First-principles data

According to DFT (r2SCAN), an O atom (bonded to 1 In, 1 Ga and 1 Zn; to 1 In, 1 Ga and 2 Zn without the defect; 3.99 Å from the defect) at interstitial H (charge +1; as a hydroxyl; nearest metals In at 2.6 Å, Ga at 2.6 Å, In at 3.0 Å, Ga at 3.0 Å and Zn at 3.5 Å) in InGaZnO4 (amorphous, low density, 5.53 g/cm³) (remark: such values missed their lab check; a learned potential made the glass; includes a lasting rearrangement of the glass) has a nuclear quadrupole coupling constant C_Q of ¹⁷O of 2.95 MHz and an EFG asymmetry parameter η of 0.46.
At the r²SCAN+rVV10 level, the etch step (*O)3SiF + CF2(g) → (*O)2SiF-CF2-*O (CF2 inserting into the Si-O back bond) on a-SiO2 (4.1 OH/nm²) (at a site with one Si that starts bonded to F at 1.56, O at 1.61, O at 1.62 and O at 1.63 Å, whose 1.61 Å bond breaks, 1.45 nm² cell) (remark: one patch of a glass that a learned potential made; one site of one small amorphous model; the surface is metastable, as it has a lower form; so low a frequency is only rough) shows a lower limit of the transition-state imaginary vibrational frequency of 55 cm^-1.